Simulation summary

* rhombohedral Sr$_{3}$N (strontium nitride) [R-3c]: r2SCAN meta-GGA bulk elastic modulus 19 GPa
* cubic NiS (nickel sulfide) [Fm-3m]: r2SCAN meta-GGA bulk elastic modulus 41 GPa; vs expt.: NiS (NiAs type, P63/mmc): bulk modulus = 156 GPa (diamond-anvil powder XRD)
* monoclinic Fe$_{2}$O(PO$_{4}$) [C2/c]: r2SCAN+U bulk elastic modulus 166 GPa
* orthorhombic Ti$_{3}$InN (titanium indium nitride) [Cmcm]: r2SCAN meta-GGA bulk elastic modulus 141 GPa